Q: What does ωB97M-V//r2SCAN+rVV10 give for the ligand transfer F* + BCl3 → Cl* + BFCl2, which hands Cl to a top Hf atom (originally bonded to 5 F and 3 O) on fluorinated monoclinic HfO2(-111), with 18.3 F per nm² (1.31 nm² cell) (remark: r2SCAN+rVV10 missed its lab check on barriers; a lower path may exist; a surface atom is also pulled from its site; the starting site has a lower form; the surface is metastable, as it has a lower form)?
A: The intrinsic barrier from the adsorbed state is 1.00 eV, the transition-state energy vs. reactants at infinite separation is 0.51 eV and the reverse activation barrier relative to the adsorbed products is 0.66 eV.

Q: What does RPBE//rev-vdW-DF2 give for the reaction Ti(HBr)(NH)* → Ti(NH)* + HBr* on N/Ti-terminated TiN(100) (remark: freeing the products takes more than this barrier; a reactant or product has no intact minimum)?
A: The activation barrier relative to the adsorbed reactant is 0.40 eV.

Q: What does transition-state theory on ωB97M-V//r2SCAN+rVV10 give for tricarbonyl(trimethylenemethane)ruthenium adsorbed on a full inhibitor layer of CF3COOH (bound by CF3COOH + OH* → C2O2F3* + H2O; 3.4 per nm²), less one molecule per cell, on amorphous SiO2 with 4.1 OH per nm² (1.45 nm² cell, gas at 10 Pa) (remark: not checked against measurements; one patch of a glass that a learned potential made; the slab has a lower form; with estimated vibrations)?
A: The log₁₀ of the equilibrium fractional surface coverage of the undissociated molecule at 250 °C, reactions excluded is -8.0.

Task: estimate the harmonic transition-state theory on r2SCAN+rVV10//rev-vdW-DF2 result for the surface reaction NbH(ads) → Nb(ads) + H(ads) on Si-terminated NbSi2(10-12) (remark: the same calculation in rev-vdW-DF2 missed its lab check on barriers; the surface itself rearranges).
Answer: decadic logarithm of the forward rate coefficient in s⁻¹ at 200 °C 9.0, decadic logarithm of the forward rate coefficient in s⁻¹ at 300 °C 9.8, decadic logarithm of the forward rate coefficient in s⁻¹ at 400 °C 10.3 and log10 of the reverse rate constant in s⁻¹ at 300 °C, per site at unit coverages 6.6

Q: What does HSE06 on r2SCAN+rVV10 geometries give for polar orthorhombic (Pca21) Hf0.5Zr0.5O2 with Ge on 3.12% of the cation sites and uncompensated vacancies on 3.12% of the O sites (stress-free, one quasi-random Zr16Hf15GeO62 cell, uniform polarization reversal with the polar and spacer layers swapping roles) (remark: another path to the same state is lower)?
A: The theoretical E_gap (at the transition state) is 2.30 eV.

Task: estimate the HSE06 on r2SCAN geometries (VASP) result for Bi substituting for Si at the (0001) stacking fault, (4,1) in Zhdanov notation, in hexagonal SiC [P63mc, no. 186] (4H polytype, Zhdanov numbers counted towards the Si face, charge +1, relative to its hexagonal site in the bulk on the polar fault's lower-energy side) (remark: not checked against measurements; uncertain by about 0.005 eV from the potential step across the fault).
Answer: site energy at 0.3 Å from the fault center toward the cation face (cubic stacking) 0.141 eV and E_site (cubic stacking, 2.2 Å from the fault midplane toward the anion face) 0.064 eV

Task: estimate the ωB97M-V//PBE0-D3(BJ) in PySCF result for the gas-phase reaction Al(CH3)3 → Al(CH2)(CH3) + CH4 (remark: not checked against measurements).
Answer: reaction enthalpy ΔrH at T = 298 K 261.8 kJ mol⁻¹

Q: What does r2SCAN+rVV10 give for polar orthorhombic (Pca21) HfO2 with Ba on 3.12% of the cation sites and compensating vacancies on 1.56% of the O sites (clamped to the polar phase's (001) plane at -2% biaxial strain, in its own lowest orientation, one quasi-random Hf31BaO63 cell)?
A: The Ba effective coordination number is 6.8, the average length of bonds to Ba is 2.591 Å, the Hf effective coordination number is 6.6, the average length of bonds to Hf is 2.127 Å, the O effective coordination number is 3.3 and the average length of bonds to O is 2.127 Å.

Q: What does rev-vdW-DF2 give for the band of the bend of OH bonded to two Al (the 3rd highest in wavenumber of 3 such; one mode per cell) at the reacting site after the step O-H* + SiMe3(NMe2) → O-SiMe3* + HNMe2 on (0001)-oriented α-Al2O3 with a hydroxylated surface (15.3 bridging OH sites/nm²) (1.4 nm² cell) (remark: not checked against measurements; the product may have lower forms; less sure, as it couples to atoms that were held)?
A: The integrated IR absorption intensity per cell, polarised along the surface normal is 17 km/mol.

Task: estimate the ωB97M-V//ωB97X-D3(BJ) result for gaseous TiH3 (name: titanium trihydride).
Answer: change in cation energy upon geometry optimization from the neutral structure (cation rearranges) -1.87 eV and energy of the optimised anion relative to the vertically formed anion -0.25 eV

Task: estimate the RPBE result for a Ni atom occupying a Co lattice site (NiCo) in cubic CoSi [P213, no. 198] (remark: not checked against measurements).
Answer: formation energy relative to the most stable Ni site in the extreme Co-rich limit, where a native defect has zero formation energy 0.37 eV, formation energy relative to the most stable Ni site in the extreme Si-rich limit, where a native defect has zero formation energy 0.00 eV and formation energy relative to the most stable Ni site, at the midpoint of the chemical potential range 0.00 eV

Task: estimate the r2SCAN ΔSCF on r2SCAN+rVV10 geometries result for a C atom (in C4H4S; bonded to H and C, and to 2 Rh of the surface) of reacted thiophene (rearranged) on clean Rh(111) (coverage 1.01 per nm²) (remark: not checked against measurements; other products may be lower).
Answer: core-level C 1s binding-energy shift (relative to C bonded to H, C and S in gaseous thiophene, after adding the adsorbate-free surface's work function) -2.09 eV, initial-state part of the C 1s shift (relative to C bonded to H, C and S in gaseous thiophene, after adding the adsorbate-free surface's work function) 1.26 eV and final-state (screening) part of the C 1s shift (relative to C bonded to H, C and S in gaseous thiophene, after adding the adsorbate-free surface's work function) -3.35 eV

Q: What does rev-vdW-DF2 give for the reaction SiCl2F* → SiCl2* + F* on Si-terminated NiSi2(111)?
A: The stretched F-Si bond length in the TS geometry (bond breaking) is 1.85 Å, the ν_imag of the transition state (magnitude, slab frozen) is 90 cm^-1, the net Bader charge of the adsorbate at the transition state is -0.45 e and the ZPE difference between transition state and initial state is -0.04 eV.

Q: What does CCSD(T)//ωB97X-D3(BJ) give for the gas-phase dissociation ZnMeI → ZnMe + I (remark: not checked against measurements)?
A: The bond dissociation energy at 0 K is 3.50 eV.

Task: estimate the one-shot HSE06 on r2SCAN+rVV10 orbitals and geometries result for a free-standing (100) film of 6 cation layers cut from rutile (P42/mnm) TiO2 (2×2 cell, with 2 × (O added as a peroxide) on each face per 54 Å² cell) (remark: this method missed its lab check; the k-mesh can miss a band edge).
Answer: ionization energy from the bulk VBM averaged over both surfaces 8.42 eV

Task: estimate the harmonic transition-state theory on optB88-vdW//rev-vdW-DF2 result for bond scission in adsorbed SiH2I yielding SiH2* + I* on the Ni/Si termination of NiSi(010) (Miller indices for b < a < c) (remark: the same calculation in rev-vdW-DF2 missed its lab check on barriers).
Answer: decadic logarithm of the forward rate coefficient in s⁻¹ at 200 °C 9.4, decadic logarithm of the forward rate coefficient in s⁻¹ at 300 °C 9.9, decadic logarithm of the forward rate coefficient in s⁻¹ at 400 °C 10.2 and log10 of the reverse rate constant in s⁻¹ at 300 °C, per site at unit coverages 3.6

Q: What does HSE give for an O–vacancy defect pair (O_i–V_Si) in c-Si (in its lowest form at each charge)?
A: The relaxation volume in charge state 0 is -15.8 Å³, the (dE_f/dε_∥)_min over orientations, (001) biaxial strain, tension positive, q = 0 is 9 meV/%, the (dE_f/dε_∥)_max over orientations, (001) biaxial strain, tension positive, q = 0 is 346 meV/%, the dE_f/dε for uniaxial stress ∥ [110] (ε > 0 in tension, q = 0, min. over orientations) is 4 meV/% and the dE_f/dε for uniaxial stress ∥ [110] (ε > 0 in tension, q = 0, max. over orientations) is 171 meV/%.

Q: What does scalar-relativistic r2SCAN give for an isolated pair of neutral B and Bi atoms (lowest electronic state found, classical scattering by the repulsive part of the potential, B striking Bi at rest, by laboratory energy) (remark: not checked against measurements)?
A: The nuclear stopping cross section at 105 eV is 28.8 eV Å², the nuclear stopping cross section at 316 eV is 49.7 eV Å², the nuclear stopping cross section at 1052 eV is 80.0 eV Å² and the nuclear stopping cross section at 3155 eV is 108 eV Å².

Q: What does transition-state theory with Eckart tunneling on r2SCAN-D4//ωB97X-D3(BJ) give for the gas-phase abstraction Rh(acac)3 + OH → Rh(CH3C(O)CHC(CH2)O)(acac)2 + H2O (acac: acetylacetonate) (remark: not checked against measurements; overstated, as the saddle lies below the reactants)?
A: The log₁₀ of the second-order rate constant (cm³ molecule⁻¹ s⁻¹) in the infinite-pressure limit at 100 °C is -9.3, the log₁₀ of the second-order rate constant (cm³ molecule⁻¹ s⁻¹) in the infinite-pressure limit at 200 °C is -9.6, the log₁₀ of the second-order rate constant (cm³ molecule⁻¹ s⁻¹) in the infinite-pressure limit at 300 °C is -10.0 and the log₁₀ of the second-order rate constant (cm³ molecule⁻¹ s⁻¹) in the infinite-pressure limit at 400 °C is -10.3.

Task: estimate the HSE06 on r2SCAN geometries result for an O atom (bonded to 4 In; 2.97 Å from the defect) at an O vacancy (charge 0; the missing O was bonded to 3 In; nearest metals In at 1.3 Å, In at 2.2 Å, In at 3.0 Å, Zn at 3.3 Å and In at 3.3 Å) in amorphous oxide with a metal composition of In:Ga:Zn = 5:1:6 (remark: such values missed their lab check; a learned potential made the glass; includes a lasting rearrangement of the glass).
Answer: ¹⁷O quadrupole coupling constant (C_Q) -1.84 MHz

Task: estimate the rev-vdW-DF2 result for Sc(CH3NCH2)(N(CH3)2) adsorbed on Al/Sc-terminated Al3Sc(111).
Answer: nearest-neighbour Sc_ads–Al_surf distance 2.67 Å, nearest-neighbour distance from adsorbate Sc to surface Sc 3.43 Å, nearest-neighbour C_ads–Al_surf distance 2.19 Å, nearest-neighbour C_ads–Sc_surf distance 2.50 Å, nearest-neighbour N_ads–Sc_surf distance 2.20 Å and longest scandium-nitrogen bond length in the adsorbate 2.20 Å

Q: What does GGA-PBEsol give for w-AlN:(Si,C) with Si substituting 2.08% of cations and C substituting 2.08% of anions (stress-free, one quasi-random Al47SiCN47 cell, single domain) (remark: not checked against measurements)?
A: The piezoelectric coefficient e33 is 1.59 C m⁻², the piezoelectric coefficient e31 is -0.64 C m⁻², the piezoelectric coefficient e15 is -0.34 C m⁻² and the e31,eff of a substrate-clamped thin film is -1.11 C m⁻².

Task: estimate the r²SCAN result for an O atom (bonded to 1 Ga and 3 Zn; 3.39 Å from the defect) at interstitial H (charge -1; as H on metal; nearest metals Zn at 1.7 Å, In at 1.9 Å, Zn at 2.7 Å, In at 2.9 Å and Ga at 3.3 Å) in non-crystalline InGaZnO4 (remark: such values missed their lab check; a learned potential made the glass; usually not the lowest form at this charge; includes a lasting rearrangement of the glass).
Answer: ¹⁷O quadrupole coupling constant (C_Q) -2.63 MHz and electric field gradient asymmetry parameter 0.46

Q: What does scalar-relativistic r2SCAN give for an isolated pair of neutral B and Pb atoms (lowest electronic state found, the interaction energy over the bare nuclei's repulsion) (remark: not checked against measurements; lacks spin-orbit coupling, which matters here)?
A: The ratio of the interatomic potential to the unscreened nuclear Coulomb repulsion at 1.4 Å is 0.00207, the ratio of the interatomic potential to the unscreened nuclear Coulomb repulsion at 1.5 Å is 0.00122, the ratio of the interatomic potential to the unscreened nuclear Coulomb repulsion at 1.6 Å is 0.000581, the ratio of the interatomic potential to the unscreened nuclear Coulomb repulsion at 1.8 Å is -0.000247 and the ratio of the interatomic potential to the unscreened nuclear Coulomb repulsion at 2 Å is -0.000781.

Task: estimate the RPBE//rev-vdW-DF2 result for the reaction Mo(NH)(OH)* → Mo(H2O)N* on Mo/N-terminated β-Mo2N(001) (remark: this method puts whole depositions too far uphill).
Answer: energy change of the surface reaction, each species adsorbed on its own 1.38 eV

Q: What does ωB97X-D3(BJ) give for gaseous ZnCl(OCH2CF3)⁺ (doublet, cation of: chloro(2,2,2-trifluoroethoxo)zinc)?
A: The internuclear separation R(Zn–Cl) is 2.050 Å, the internuclear separation R(Zn–O) is 1.988 Å and the angle between the Zn–Cl and Zn–O bonds is 163 deg.

Task: estimate the PBE0-D3(BJ)//ωB97X-D3(BJ) result for the gas-phase dissociative ionization e⁻ + RuMeCl3 → RuCl3 + CH3⁺ + 2 e⁻ (remark: not checked against measurements; a ground state's spin is unsure).
Answer: reaction threshold energy from thermochemistry at 0 K 11.98 eV

Task: estimate the ωB97X-D3(BJ) result for gaseous Ta(SiMe3)Cl4⁺ (doublet, rearranged, cation of: tetrachloro(trimethylsilyl)tantalum).
Answer: internuclear separation R(Ta–Si) 3.908 Å and shortest d(Ta–Cl) 2.241 Å

Q: What does ωB97M-V//ωB97X-D3(BJ) give for the gas-phase dissociation ZnMe(hfac)⁺ → ZnMe + hfac⁺ (rearranged) (hfac: hexafluoroacetylacetonato) (remark: not checked against measurements)?
A: The energy change on dissociation at 0 K is 4.94 eV.

Task: estimate the ωB97M-V//ωB97X-D3(BJ) result for the unimolecular decomposition of the isolated MoCl(CO)4 cation to MoCl(CO)3 + CO⁺ (remark: not checked against measurements; a ground state's spin is unsure).
Answer: energy change on dissociation at 0 K 7.23 eV

Q: What does LC-ωPBE-D3(BJ)/SMD//B3LYP-D4 give for the aqueous reaction H3PO4 + Zn(OH)(OSn(OH)3)(H2O)2 → Zn(OH)(OP(O)(OH)2)(H2O)2 + Sn(OH)4 (undissociated molecules at 1 mol/L in pure water, no explicit solvent) (remark: checked against only a few measurements)?
A: The reaction Gibbs energy ΔrG at 25 °C is -78.6 kJ mol⁻¹.

Q: What does r2SCAN + T-matrix and Boltzmann transport give for a vacancy on the B sublattice of zincblende BAs (charge -3, no free-carrier scattering, 1e20 defects/cm³) (remark: this method missed its lab check on dopants that give free carriers; a lower structure may have been missed; this charge state may not be the stable one)?
A: The drop in κ_lat at T = 300 K is 92 % and the thermal resistivity increment ΔW (300 K) is 8.2 m K/kW.